First-principles data

Q: What does PBE0@PBE give for bismuth oxide in P-3m1 (at p = 3 GPa)?
A: The theoretical minimum direct band gap is 3.103 eV.
In the lab, Bi2O3 (β, tetragonal, P-421c) at ambient pressure shows a band gap of 2.58 eV.